{"compound": "surface decomposition of SiCl₃N(CH₃)₂* to SiCl₂N(CH₃)₂* + Cl* on the Si termination of Mo₅Si₃(110)", "method": "harmonic transition-state theory on optB88-vdW//rev-vdW-DF2", "remark": "the same calculation in rev-vdW-DF2 missed its lab check on barriers; the saddle is mainly another motion than the bond's breaking", "log10 k_fwd (s⁻¹) at 200 °C": 6.1, "log10 k_fwd (s⁻¹) at 300 °C": 7.0, "log10 k_fwd (s⁻¹) at 400 °C": 7.7, "log10(k_rev/s⁻¹) at 300 °C, per site at unit coverages": -4.8, "base-10 logarithm of the reactive sticking coefficient at 300 °C": -4.5}
{"compound": "amorphous In-Ga-Zn oxide (In:Ga:Zn = 1:3:6)", "system": "O atom (neighbours Ga at 1.84 Å (which has 4 O), Zn at 1.84 Å (3 O), Ga at 1.87 Å (4 O); 3.2 Å from the defect) at an O vacancy (charge +2; the missing O was bonded to 2 Ga and 1 Zn; nearest metals Ga at 1.8 Å, Zn at 1.9 Å, Ga at 2.7 Å, In at 3.1 Å and Zn at 3.1 Å), 1 eV broadening, energy scale calibrated to ZnO's measured peak", "method": "r2SCAN with a full core hole", "remark": "not checked against measurements; a learned potential made the glass", "O K-edge XAS peak cross-section (1st of 4 peaks) [Mb]": 1.00, "peak absorption cross section at the oxygen K edge (2nd peak out of 4) [Mb]": 0.97, "O K-edge XANES intensity at the top of peak 3 of 4 (as a cross section) [Mb]": 0.59, "oxygen K-edge X-ray absorption cross section at peak 4 of 4 [Mb]": 0.50}
{"compound": "AlClF₂* → AlClF* + F* on D0₂₃-ZrAl₃(110), Al-terminated", "method": "rev-vdW-DF2", "remark": "this method missed its lab check", "reaction barrier measured from the adsorbed reactant [eV]": 0.51, "TS energy vs. gas-phase reactant [eV]": -1.82}
{"compound": "reactant complex (RC) of the protolysis NbF₄I(g) + HI(g) → NbF₃I₂(g) + HF(g)", "system": "singlet", "method": "PBE0-D3(BJ)//ωB97X-D3(BJ)", "remark": "not checked against measurements", "relative enthalpy at 298 K (vs. separated reactants) [kJ mol⁻¹]": -16.6}
{"compound": "zinc-blende InP", "space_group": "F-43m", "system": "Be on In's site next to P on In's site, in its lowest form at each charge", "method": "r2SCAN meta-GGA", "(+/0) defect level above the top of the valence band [eV]": 0.84, "∂(ε(+1/0) − E_VBM)/∂P [meV/GPa]": 16, "pressure coefficient of EC − ε(+1/0) [meV/GPa]": 70}
{"compound": "bare Mo(110)", "system": "O atom (bonded to C, and to Mo of the surface) of intact adsorbed Cr(CO)6, coverage 0.89 per nm²", "method": "PBEsol ΔSCF on r2SCAN+rVV10 geometries", "remark": "its lab check passed, but had no case like this", "O 1s core-level binding energy relative to EF (calibrated against one experimental peak) [eV]": 530.72}
{"compound": "GaP:Ge (F-43m, [Ge] = 1.5×10²¹ cm⁻³, 6.25% of the P sublattice)", "system": "periodic array of neutral dopants, at the undoped r2SCAN lattice, no spin-orbit coupling", "method": "HSE06 on r2SCAN geometries", "remark": "not checked against measurements", "energy difference between the valence band edge and the Fermi level (Ev − EF) [eV]": 0.278, "Fermi level position below the conduction band minimum [eV]": 2.273}
{"compound": "Si(111), with one Cl on each top Si atom", "system": "one impact of a neutral 50 eV Ar atom, incident along the normal, aimed at a point 0.1 Å from the highest Si atom, on a line that passes 0.10 Å from Cl 2.1 Å above the top and 0.10 Å from Si at the top, slab at 0 K, depths below the host's highest atom, negative above it", "method": "r2SCAN molecular dynamics", "remark": "one trajectory, not a mean", "potential energy change at 47.3 fs [eV]": 8.53, "potential energy change at 72.2 fs [eV]": 25.07, "potential energy change at 98.8 fs [eV]": 19.44, "potential energy change at 123.9 fs [eV]": 22.42, "potential energy change at 150.9 fs [eV]": 16.65, "potential energy change at 177.9 fs [eV]": 14.22}